formula & theory & remark & result \\
\hline
molybdenum ditelluride (0001) (P6$_{3}$/mmc) grown on zirconia(111) (Fm$\bar{3}$m) & r2SCAN+rVV10 & - & work of separation 0.50 J/m²; shortest distance across 3.43 Å; interface dipole -0.49 eV \\
C2/c LiTa3O8(010) on P63mc AlN(10-10) & r2SCAN+rVV10 & - & work of separation 2.58 J/m²; shortest distance across 1.83 Å; interface dipole -0.33 eV \\
Mo-terminated molybdenum diboride (0001) (rhombohedral molybdenum diboride structure)–antimony(0001) interface & r2SCAN+rVV10 & - & work of separation 1.95 J/m²; contact angle 0 degrees; spacing 2.32 Å \\
P63/mmc InGaO3(0001) on C2/m MgV2O6(10-1) & r2SCAN+rVV10 & - & work of separation 1.07 J/m²; shortest distance across 1.92 Å; interface dipole 0.28 eV \\
AlInP$_{2}$(001) (P$\bar{4}$m2) [zincblende (100)] grown on lanthanum yttrium oxide (100) (Pnma) & r2SCAN+rVV10 & - & work of separation 0.95 J/m²; shortest distance across 2.11 Å; interface dipole 1.19 eV \\
Bi$_{2}$OS$_{2}$(001) (P4/nmm) grown on SrN$_{2}$O$_{6}$(100) (Pa$\bar{3}$) & r2SCAN+rVV10 & - & work of separation 0.22 J/m²; shortest distance across 3.24 Å; interface dipole 0.21 eV \\
lanthanum monotelluride (100) (Fm$\bar{3}$m) grown on K$_{2}$MgH$_{4}$(001) (I4/mmm) & r2SCAN+rVV10 & this method failed a lab check: work of separation & work of separation 0.29 J/m² \\
molybdenum diboride (10$\bar{1}$4) (R$\bar{3}$m) grown on calcium zirconate (001) (Pnma) & r2SCAN+rVV10 & this method failed a lab check: work of separation & work of separation 1.97 J/m² \\
tungsten monoboride (110) (α-MoB structure)–copper(111) interface & r2SCAN+rVV10 & - & work of separation 3.52 J/m²; work of adhesion (at most twice the metal's surface energy) 3.52 J/m²; contact angle 26 degrees; spacing 1.59 Å \\
tantalum(110) (Im$\bar{3}$m) grown on HfPdSn(110) (F$\bar{4}$3m) & r2SCAN+rVV10 & this method failed a lab check: work of separation & work of separation 4.24 J/m² \\
Pmc21 ScAlN2(100) [wurtzite (11-20)] on R-3m NiCl2(0001) & r2SCAN+rVV10 & - & work of separation 0.54 J/m²; shortest distance across 2.74 Å; interface dipole -1.67 eV \\
lanthanum tristannide (110) (Pm$\bar{3}$m) grown on yttrium scandate (001) (Pnma) & r2SCAN+rVV10 & this method failed a lab check: work of separation & work of separation 1.18 J/m² \\